## bare Ru(0001), tetraisopropoxohafnium adsorbed on a full inhibitor layer of butanethiol (bound by BuSH → C4H9S* + ½ H2; 5.7 per nm²), less one molecule per cell,, 1.57 nm² cell
r2SCAN+rVV10 results
shortest distance from the molecule's H to the surface's Ru: 2.90 Å
height of the precursor's Hf above the undisturbed layer's top heavy atom: 1.0 Å
net Bader charge of the adsorbed molecule: -0.01 e